{"formula": "monolayer CuInP2Se6 in the CuInP2S6 structure", "case": "fixed-cell homogeneous polarization reversal path at a biaxial strain of -2%", "xc": "PBEsol in Quantum ESPRESSO on VASP's geometries", "remark": "not checked against measurements", "ferroelectric reversal barrier [meV per 10-atom cell]": 18.01}